Simulation summary

Compound  Symmetry  Case  Theory  Remark  a_iso(¹⁴N) [MHz]  b(¹⁴N) in A∥ = a + 2b [MHz]  ¹⁴N NQCC [MHz]  ∫(ρ↑ − ρ↓) dV over the atom's Voronoi cell [electrons]
beta-Si3N4  P63/m  Sb on N's site, charge -3, spin 1/2, on the N site with 3 Si at a mean 1.74 Å, about C1 symmetry, nucleus: N with 3 Si at 1.71 to 1.78 Å, 4.25 Å from the atom with the most spin  PBEsol on HSE06 geometries  this charge is never the stable one  12.2  1.64  -2.04  0.039